1. cubic TiIrCoAl (F-43m): r²SCAN net magnetic moment 0.25 μB per atom
2. orthorhombic ordered Ba2Zn0.5Cd0.5 (Cmmm): vdW-DF3-opt1 calculated band gap 0.00 eV